DFT results

[r²SCAN] non-crystalline In–Ga–Zn oxide with [In]:[Ga]:[Zn] = 1:3:2, Ga atom (bonded to 4 O; 3.20 Å from the defect) at an O vacancy with one H 3.9 Å away (charge -1; as H on metal; the missing O was bonded to 1 Ga and 3 Zn; the metals nearest to the vacant site are Ga at 1.6 Å, Zn at 1.6 Å, Ga at 2.0 Å, Ga at 3.2 Å and Ga at 3.3 Å) (remark: such values missed their lab check; a learned potential made the glass; it may ionize in a larger cell; metals trap two of the electrons, and in HSE06 such forms are almost never as stable as charge +1): quadrupole coupling C_Q of ⁷¹Ga = 13.0 MHz, field-gradient asymmetry η = 0.30
[r²SCAN] non-crystalline In–Ga–Zn oxide with [In]:[Ga]:[Zn] = 1:3:6, Ga atom (neighbours O at 1.83, 1.83, 1.85 and 1.93 Å; nearest metal Ga at 3.01 Å; 2.48 Å from the defect) at interstitial H (charge +1; as a hydroxyl; nearest metals Ga at 2.4 Å, Ga at 2.5 Å, Zn at 2.8 Å, In at 3.4 Å and Zn at 3.5 Å) (remark: such values missed their lab check; a learned potential made the glass): quadrupole coupling C_Q of ⁷¹Ga = 19.1 MHz, field-gradient asymmetry η = 0.56